Calculated properties

Within DFT-r2SCAN, the metal atom (of those within 4 Å) whose 1s level changes most at an O vacancy (charge +2) in a-InGaZnO (In:Ga:Zn = 2:3:1) (remark: such values missed their lab check; a learned potential made the glass; some sites include a lasting rearrangement of the glass) is found to have a maximum absolute ⁷¹Ga quadrupolar coupling constant C_Q among 18 sites where that atom is Ga of 65.1 MHz and a ⁷¹Ga NMR C_Q magnitude spread (1σ, 18 sites where that atom is Ga) of 15.6 MHz.

The nearest metal to an H on metal at an O vacancy holding two H (charge 0) in a-InGaZnO (In:Ga:Zn = 1:3:2) was studied in DFT-r2SCAN (remark: such values missed their lab check; a learned potential made the glass; some sites aren't minima in HSE06; some sites include a lasting rearrangement of the glass), where its magnitude of the ⁷¹Ga quadrupole coupling constant C_Q, averaged over 10 sites where the metal is Ga equals 18.5 MHz, its smallest absolute ⁷¹Ga NQCC (C_Q) across 10 sites where that atom is Ga equals 8.0 MHz, its maximum absolute ⁷¹Ga quadrupolar coupling constant C_Q among 10 sites where that atom is Ga equals 28.4 MHz and its ⁷¹Ga NMR C_Q magnitude spread (1σ, 10 sites where that atom is Ga) equals 7.2 MHz.